Simulation summary

ωB97M-V//ωB97X-D3(BJ) run on the gas-phase ion-pair formation e⁻ + CBr2 → CBr⁺ + Br⁻ + e⁻ (remark: not checked against measurements) finished: thermochemical threshold energy at 0 K = 8.09 eV
CCSD(T)//ωB97X-D3(BJ) run on the gas-phase dissociative electron attachment e⁻ + MoCl3Br2 → MoCl3Br + Br⁻ (remark: not checked against measurements; some of this molecule's thresholds have a large triples correction) finished: thermochemical threshold energy at 0 K = -1.99 eV
B2GP-PLYP-D3(BJ)//ωB97X-D3(BJ) run on the gas-phase dissociative ionization e⁻ + MoHF2 → MoF2 + H⁺ + 2 e⁻ (remark: not checked against measurements) finished: thermochemical threshold energy at 0 K = 16.19 eV
PBE0-D3(BJ)//ωB97X-D3(BJ) run on gas-phase dissociative ionization e⁻ + Hmmp → mmp⁺ (rearranged) + H + 2 e⁻, parent molecule: 1-methoxy-2-methyl-2-propanol, mmp: 1-methoxy-2-methyl-2-propoxyl radical finished: thermochemical threshold energy at 0 K = 9.87 eV
PBE0-D3(BJ)//ωB97X-D3(BJ) run on reaction Sb(CF₃)₂(g) + e⁻ → Sb(CF₃)⁺(g) + CF₃(g) + 2e⁻ (remark: not checked against measurements) finished: thermochemical threshold energy at 0 K = 11.14 eV
r2SCAN-D4//ωB97X-D3(BJ) run on formation of the CF₂CBr⁺/F⁻ ion pair in electron collisions with free C₂F₃Br molecules, parent molecule: bromotrifluoroethylene (remark: not checked against measurements; a ground state's spin is unsure) finished: thermochemical threshold energy at 0 K = 10.87 eV
B2GP-PLYP-D3(BJ)//ωB97X-D3(BJ) run on electron-induced loss of a singly charged hydrogen cation from gas-phase GeH₂(AsH₃) leaving neutral GeH(AsH₃) and 2 free electrons (remark: not checked against measurements) finished: thermochemical threshold energy at 0 K = 16.44 eV
ωB97M-V//ωB97X-D3(BJ) run on formation of the NFCl⁺/Cl⁻ ion pair in electron collisions with free NFCl₂ molecules (remark: not checked against measurements) finished: thermochemical threshold energy at 0 K = 8.58 eV
CCSD(T)//ωB97X-D3(BJ) run on gas-phase dissociative electron attachment e⁻ + SiH3(OSiMe3) → SiH3⁻ + OSiMe3 (remark: not checked against measurements) finished: thermochemical threshold energy at 0 K = 4.19 eV
B2GP-PLYP-D3(BJ)//ωB97X-D3(BJ) run on the gas-phase dissociative electron attachment e⁻ + MoOCl(NEtMe) → MoOCl⁻ + NEtMe (remark: not checked against measurements; a ground state's spin is unsure) finished: thermochemical threshold energy at 0 K = 2.06 eV
PBE0-D3(BJ)//ωB97X-D3(BJ) run on the gas-phase dissociative ionization e⁻ + Te(SiMe3)Cl → TeCl + SiMe3⁺ + 2 e⁻ (remark: not checked against measurements) finished: thermochemical threshold energy at 0 K = 9.07 eV
r2SCAN-D4//ωB97X-D3(BJ) run on gas-phase negative-ion formation process PdBr + e⁻ → Br⁻ + Pd (remark: not checked against measurements) finished: thermochemical threshold energy at 0 K = -0.52 eV
PBE0-D3(BJ)//ωB97X-D3(BJ) run on gas-phase ion-pair formation e⁻ + GeMe3(OSiH3) → GeMe2(OSiH3)⁺ + CH3⁻ + e⁻ (remark: not checked against measurements) finished: thermochemical threshold energy at 0 K = 9.90 eV
PBE0-D3(BJ)//ωB97X-D3(BJ) run on gas-phase negative-ion formation process BF + e⁻ → F⁻ + B (remark: not checked against measurements) finished: thermochemical threshold energy at 0 K = 4.45 eV
B2GP-PLYP-D3(BJ)//ωB97X-D3(BJ) run on gas-phase dissociative ionization e⁻ + MePO3H2 → CH3PO2OH + H⁺ + 2 e⁻, parent molecule: methylphosphonic acid (remark: not checked against measurements) finished: thermochemical threshold energy at 0 K = 18.36 eV
PBE0-D3(BJ)//ωB97X-D3(BJ) run on gas-phase dissociative ionization e⁻ + SeMe(CF3) → Se(CF3) + CH3⁺ + 2 e⁻ (remark: not checked against measurements) finished: thermochemical threshold energy at 0 K = 12.78 eV
B2GP-PLYP-D3(BJ)//ωB97X-D3(BJ) run on dissociation of an isolated RuHCl₃ molecule into RuCl₃ and H⁻ upon capture of a free electron (remark: not checked against measurements; a ground state's spin is unsure) finished: thermochemical threshold energy at 0 K = 1.91 eV
ωB97M-V//ωB97X-D3(BJ) run on gas-phase dissociative electron attachment e⁻ + InMe2(NiPr2) → InMe(NiPr2) + CH3⁻ (remark: not checked against measurements) finished: thermochemical threshold energy at 0 K = 2.72 eV
r2SCAN-D4//ωB97X-D3(BJ) run on formation of the ZrF⁺/H⁻ ion pair in electron collisions with free ZrHF molecules (remark: not checked against measurements) finished: thermochemical threshold energy at 0 K = 9.05 eV
ωB97M-V//ωB97X-D3(BJ) run on the gas-phase dissociative ionization e⁻ + SnMe(OMe)3 → Sn(OMe)3 + CH3⁺ + 2 e⁻ (remark: not checked against measurements) finished: thermochemical threshold energy at 0 K = 12.63 eV
r2SCAN-D4//ωB97X-D3(BJ) run on gas-phase dissociative ionization e⁻ + GeEtCl → GeCl + C2H5⁺ + 2 e⁻ (remark: not checked against measurements) finished: thermochemical threshold energy at 0 K = 10.61 eV
ωB97M-V//ωB97X-D3(BJ) run on the gas-phase ion-pair formation e⁻ + GaCl(NH3) → GaCl⁻ + NH3⁺ + e⁻ (remark: not checked against measurements) finished: thermochemical threshold energy at 0 K = 10.34 eV
B2GP-PLYP-D3(BJ)//ωB97X-D3(BJ) run on gas-phase dissociative electron attachment e⁻ + BCl2(dmp) → BCl(dmp) + Cl⁻, dmp: 3-dimethylaminopropyl (remark: not checked against measurements) finished: thermochemical threshold energy at 0 K = 1.52 eV
r2SCAN-D4//ωB97X-D3(BJ) run on gas-phase dissociative ionization e⁻ + Zr(OMe) → Zr + OCH3⁺ (rearranged) + 2 e⁻ (remark: not checked against measurements; an atom's spin-orbit lowering may be too small) finished: thermochemical threshold energy at 0 K = 12.13 eV
PBE0-D3(BJ)//ωB97X-D3(BJ) run on electron-impact cracking of FeH(CO)₂ gas to Fe(CO)₂⁺ + H + 2e⁻ (remark: not checked against measurements; a ground state's spin is unsure) finished: thermochemical threshold energy at 0 K = 8.80 eV
B2GP-PLYP-D3(BJ)//ωB97X-D3(BJ) run on gas-phase ion-pair formation e⁻ + GeHMe2Cl → GeMe2Cl⁺ + H⁻ + e⁻ (remark: not checked against measurements) finished: thermochemical threshold energy at 0 K = 9.85 eV
CCSD(T)//ωB97X-D3(BJ) run on the gas-phase ion-pair formation e⁻ + InMe(SiH3) → In(SiH3)⁺ + CH3⁻ + e⁻ (remark: not checked against measurements) finished: thermochemical threshold energy at 0 K = 8.33 eV
B2GP-PLYP-D3(BJ)//ωB97X-D3(BJ) run on the gas-phase dissociative electron attachment e⁻ + GaCl(OiPr) → GaCl + OiPr⁻ (remark: not checked against measurements) finished: thermochemical threshold energy at 0 K = -0.13 eV
ωB97M-V//ωB97X-D3(BJ) run on the gas-phase ion-pair formation e⁻ + BMe2(NH3) → BMe(NH3)⁺ + CH3⁻ + e⁻ (remark: not checked against measurements) finished: thermochemical threshold energy at 0 K = 9.43 eV
PBE0-D3(BJ)//ωB97X-D3(BJ) run on gas-phase ion-pair formation e⁻ + InMe(AsH3) → In(AsH3)⁺ + CH3⁻ + e⁻ (remark: not checked against measurements) finished: thermochemical threshold energy at 0 K = 7.52 eV
B2GP-PLYP-D3(BJ)//ωB97X-D3(BJ) run on reaction GaCl(PH₃)(g) + e⁻ → GaCl⁺(g) + PH₃(g) + 2e⁻ (remark: not checked against measurements) finished: thermochemical threshold energy at 0 K = 10.02 eV
B2GP-PLYP-D3(BJ)//ωB97X-D3(BJ) run on gas-phase ion-pair formation e⁻ + GeCl2(NMe2) → GeCl(NMe2)⁺ + Cl⁻ + e⁻ (remark: not checked against measurements) finished: thermochemical threshold energy at 0 K = 6.84 eV